Computed values

Q: What does optPBE-vdW give for ordered Ba0.5Sr0.5ZnSn(11-20) (P-3m1) (9.2 Å film) (remark: doubtful: it includes the strain energy of another functional's geometry)?
A: The surface formation energy is 0.78 J m⁻².

Q: What does PBEsol+DMFT give for CrRh2 (Cmcm)?
A: The calculated band gap E_g is 0.00 eV.